Simulation summary

r²SCAN gives 4H-SiC (P63mc) with As on 2.08% of the Si sites (1.0×10²¹ cm⁻³) (periodic array of neutral dopants, site beside 4 C (quasi-cubic), at the undoped r2SCAN lattice, site symmetry 3m) (remark: not checked against measurements; another form is close in energy, and other methods may prefer it) a mean As nearest-neighbour bond length of 1.929 Å, a minimum nearest-neighbor bond length d_min of As of 1.929 Å, a longest As nearest-neighbor bond length of 1.931 Å, an off-centre displacement of arsenic of 0.01 Å, an average distance from the original host atom to its nearest neighbors before substitution of 1.885 Å and an average relative change in lattice parameter for an unconstrained cell of 0.097 %.
r²SCAN gives diamond-structure Ge (Fd-3m) in which As replaces 0.463% of the atoms (N_As = 2.0×10²⁰ cm⁻³) (neutral dopant in a -43m configuration, repeated periodically, cell clamped at the dopant-free r2SCAN lattice) (remark: not checked against measurements) a mean As nearest-neighbour bond length of 2.506 Å, an off-centre displacement of arsenic of 0.00 Å and an average distance from the original host atom to its nearest neighbors before substitution of 2.458 Å.
r²SCAN predicts that Si3Ge:As (P-4m2, [As] = 7.5×10²⁰ cm⁻³, 2.08% of Si sites) (ordered alloy, periodic array of neutral dopants, site beside 2 Si and 2 Ge, at the undoped r2SCAN lattice, site symmetry mm2) (remark: not checked against measurements; another form is close in energy, and other methods may prefer it) has a mean As nearest-neighbour bond length of 2.457 Å, a minimum nearest-neighbor bond length d_min of As of 2.427 Å, a longest As nearest-neighbor bond length of 2.487 Å, an off-centre displacement of arsenic of 0.00 Å and an average distance from the original host atom to its nearest neighbors before substitution of 2.379 Å.
r²SCAN+rVV10 gives 2H-WSe2 (space group P63/mmc) with As replacing 1% of the Se atoms (3.2×10²⁰ cm⁻³) (bulk layered crystal, periodic array of neutral dopants, at the undoped r2SCAN+rVV10 lattice, site symmetry 3m) (remark: not checked against measurements) a mean As nearest-neighbour bond length of 2.542 Å, an off-centre displacement of arsenic of 0.04 Å and an average distance from the original host atom to its nearest neighbors before substitution of 2.533 Å.
r²SCAN predicts that cubic SiC (3C, F-43m) with 3.7% of the carbon atoms replaced by arsenic (1.8×10²¹ cm⁻³) (neutral dopant in a -43m configuration, repeated periodically, cell clamped at the dopant-free r2SCAN lattice) (remark: not checked against measurements) has a mean As nearest-neighbour bond length of 2.175 Å, an off-centre displacement of arsenic of 0.00 Å and an average distance from the original host atom to its nearest neighbors before substitution of 1.887 Å.
r²SCAN predicts that cubic SiC (3C, F-43m) with 6.25% of the silicon atoms replaced by arsenic (3.0×10²¹ cm⁻³) (neutral dopant in a -43m configuration, repeated periodically, cell clamped at the dopant-free r2SCAN lattice) (remark: not checked against measurements) has a mean As nearest-neighbour bond length of 1.930 Å, an off-centre displacement of arsenic of 0.00 Å and an average distance from the original host atom to its nearest neighbors before substitution of 1.887 Å.
r²SCAN+rVV10 predicts that substitutionally doped 2H-WSe2 (P63/mmc, As on Se, site fraction 6.25%, N_As = 2.0×10²¹ cm⁻³) (bulk layered crystal, periodic array of neutral dopants, at the undoped r2SCAN+rVV10 lattice, site symmetry 3m) (remark: not checked against measurements) has a mean As nearest-neighbour bond length of 2.531 Å, an off-centre displacement of arsenic of 0.06 Å and an average distance from the original host atom to its nearest neighbors before substitution of 2.533 Å.
r²SCAN predicts that As-doped 4H-SiC (P6₃mc, 1.56% of Si sites substituted, 7.6×10²⁰ cm⁻³) (periodic array of neutral dopants, site beside 4 C (quasi-cubic), at the undoped r2SCAN lattice, site symmetry 3m) (remark: not checked against measurements; another form is close in energy, and other methods may prefer it) has a mean As nearest-neighbour bond length of 1.930 Å, a minimum nearest-neighbor bond length d_min of As of 1.929 Å, a longest As nearest-neighbor bond length of 1.932 Å, an off-centre displacement of arsenic of 0.01 Å, an average distance from the original host atom to its nearest neighbors before substitution of 1.885 Å and an average relative change in lattice parameter for an unconstrained cell of 0.072 %.